Computed values

Ca2SnBi2 (space group P63/mmc) by r2SCAN+rVV10 -> Sn 5s PDOS per atom integrated over occupied states 1.7, occupied Sn 5s band center relative to the Fermi level -7.06 eV, Sn 5p PDOS per atom integrated over occupied states 2.7, Bi 6s PDOS per atom integrated over occupied states 1.8, occupied Bi 6s band center relative to the Fermi level -10.88 eV, Bi 6p PDOS per atom integrated over occupied states 4.2
wolframite-type MgWO4 (space group P2/c) by r2SCAN -> W 5d PDOS per atom integrated over occupied states 3.0, centre of gravity of the occupied W 5d states with respect to the top of the valence band -4.08 eV, O 2p PDOS per atom integrated over occupied states 5.0, centre of gravity of the occupied O 2p states with respect to the top of the valence band -2.34 eV
Cs2Na2ZnAs2 (space group R-3m) by r2SCAN+rVV10 -> As 4p PDOS per atom integrated over occupied states 4.7, centre of gravity of the occupied As 4p states with respect to the top of the valence band -0.95 eV
La4Pd3Si (space group Pmm2) by r2SCAN -> La 5d PDOS per atom integrated over occupied states 2.1, occupied La 5d band center relative to the Fermi level -2.11 eV, La 4f PDOS per atom integrated over occupied states 0.2, occupied La 4f band center relative to the Fermi level -1.93 eV, Pd 4d PDOS per atom integrated over occupied states 9.2, occupied Pd 4d band center relative to the Fermi level -3.43 eV
V3Cr7 (space group C2/m) by r2SCAN -> V 3d PDOS per atom integrated over occupied states 3.9, occupied V 3d band center relative to the Fermi level -1.50 eV, Cr 3d PDOS per atom integrated over occupied states 5.1, occupied Cr 3d band center relative to the Fermi level -1.81 eV
CePaMoO6 (space group P-31c) by r2SCAN+U -> Pa 5f PDOS per atom integrated over occupied states 1.5, centre of gravity of the occupied Pa 5f states with respect to the top of the valence band -2.90 eV, Mo 4d PDOS per atom integrated over occupied states 4.0, centre of gravity of the occupied Mo 4d states with respect to the top of the valence band -2.74 eV, O 2p PDOS per atom integrated over occupied states 4.7, centre of gravity of the occupied O 2p states with respect to the top of the valence band -3.38 eV
Cs6H3IBr2 (space group C2/m) by r2SCAN+rVV10 -> Br 4p PDOS per atom integrated over occupied states 5.8, centre of gravity of the occupied Br 4p states with respect to the top of the valence band -1.97 eV
AcInIO6 (space group P312) by r2SCAN -> In 5s PDOS per atom integrated over occupied states 0.5, occupied In 5s band center relative to the Fermi level -6.66 eV, In 5p PDOS per atom integrated over occupied states 0.7, occupied In 5p band center relative to the Fermi level -4.90 eV, Ac 6d PDOS per atom integrated over occupied states 0.9, occupied Ac 6d band center relative to the Fermi level -4.40 eV
YNiAl3 (space group Pnma) by r2SCAN -> Y 4d PDOS per atom integrated over occupied states 2.2, occupied Y 4d band center relative to the Fermi level -2.02 eV, Ni 3d PDOS per atom integrated over occupied states 8.9, occupied Ni 3d band center relative to the Fermi level -2.41 eV, Al 3p PDOS per atom integrated over occupied states 2.3, occupied Al 3p band center relative to the Fermi level -3.26 eV
langasite-type Ba3Ga2Ge4O14 by r2SCAN -> Ge 4s PDOS per atom integrated over occupied states 0.6, centre of gravity of the occupied Ge 4s states with respect to the top of the valence band -7.83 eV, Ge 4p PDOS per atom integrated over occupied states 1.0, centre of gravity of the occupied Ge 4p states with respect to the top of the valence band -4.66 eV, O 2p PDOS per atom integrated over occupied states 5.1, centre of gravity of the occupied O 2p states with respect to the top of the valence band -2.58 eV
Rb3Sc3HfSe8 (space group R-3m) by r2SCAN+rVV10 -> Rb 4p PDOS per atom integrated over occupied states 6.0, centre of gravity of the occupied Rb 4p states with respect to the top of the valence band -11.04 eV, Sc 3d PDOS per atom integrated over occupied states 1.6, Hf 5d PDOS per atom integrated over occupied states 2.6, Se 4p PDOS per atom integrated over occupied states 4.9, centre of gravity of the occupied Se 4p states with respect to the top of the valence band -2.11 eV
Sr8N4S (space group F-43m) by r2SCAN+rVV10 -> N 2p PDOS per atom integrated over occupied states 4.8, centre of gravity of the occupied N 2p states with respect to the top of the valence band -1.58 eV, S 3p PDOS per atom integrated over occupied states 5.4, centre of gravity of the occupied S 3p states with respect to the top of the valence band -3.52 eV